DFT results

| Formula | System | Functional | Remark | Log10 of the permeability in mol/(m s Pa) (that cell's, dilute gas, 25 °C) | Log10 of the permeability in mol/(m s Pa) (that cell's, dilute gas, 200 °C) | Log10 of the permeability in mol/(m s Pa) (that cell's, dilute gas, 400 °C) | Log10 of the permeability in mol/(m s Pa) (that cell's, dilute gas, 900 °C) |
|---|---|---|---|---|---|---|---|
| amorphous phase of SiO$_2$ | one CH4 molecule, bottleneck of one cell, ring = 9 Si + 9 O, d(bottleneck center–nearest atom) = 2.59 Å in the unperturbed host, guest–host d$_{min}$ = 2.31 Å for H···O | transition-state theory on r²SCAN+rVV10 | not checked against measurements; a learned potential made the glass; uncertain by an order of magnitude or more; a real film may be far more permeable | -19.7 | -17.8 | -16.8 | -15.7 |